Computed values

| formula | case | method | distance from the Si atom to its nearest neighbour, S (charge +4) [Å] | displacement of the Si atom from the lattice site (charge +4) [Å] | distance from the Si atom to its nearest neighbour, S (charge +2) [Å] | displacement of the Si atom from the lattice site (charge +2) [Å] | distance from the Si atom to its nearest neighbour, Cd (charge 0) [Å] | displacement of the Si atom from the lattice site (charge 0) [Å] |
|---|---|---|---|---|---|---|---|---|
| hexagonal CdS | substitutional silicon impurity at the sulfur site | DD-RSH-CAM | 2.29 | 1.99 | 2.24 | 1.93 | 2.57 | 0.06 |